Simulation summary

MgAgN in Pnma, No. 62, (010)-oriented surface, thickness t = 5.4 Å by DFT-PBEsol -> surface energy 1.27 J m⁻²
MoAl5 in P6322, No. 182, (10-10)-oriented surface, thickness t = 8.5 Å by MACE-MPA-0 (machine-learned potential) -> surface energy 1.93 J m⁻²